| crystal | space group | method | energy of formation [eV/atom] |
|---|---|---|---|
| orthorhombic molybdenum(VI) fluoride | - | r2SCAN+rVV10 | -2.7 |
| Co4SbAs3 | Pm | r2SCAN meta-GGA | -0.1 |
| tetragonal Au8Nb | I4/mmm | r2SCAN meta-GGA | 0.0 |
| monoclinic C14H14CoN8O2 | P2_1/c | r2SCAN+rVV10 | 0.0 |
| orthorhombic Pd2La5Ge2 | Cmce | r2SCAN meta-GGA | -0.8 |
| rhombohedral La3O3Cl | R-3 | r2SCAN meta-GGA | -3.2 |
| CsNaCoCl4 | P21/m | r2SCAN+U+rVV10 | -1.7 |
| tetragonal MnCuK2Cl6 | I4/mmm | r2SCAN+U | -1.6 |
| rhombohedral Sr6PN2 | R-3 | r2SCAN+rVV10 | -0.7 |
| tetragonal Ti2ZnLa2O8 | P-4m2 | r2SCAN meta-GGA | -3.2 |
| orthorhombic ThY2Si4 | Immm | r2SCAN meta-GGA | -0.8 |
| rhombohedral Sr8AsP3Cl4 | R-3m | r2SCAN+rVV10 | -2.0 |